{"formula": "scandium cobalt iridium boride ScCoIr2B2", "sg": "Cccm, no. 66", "xc": "hybrid DFT (HSE06)", "remark": "doubtful: the cell and its end members may not have kept one structure", "formation energy referenced to the P6/mmm phases of ScIr3B2 and ScCo3B2 [meV/atom]": -3.163}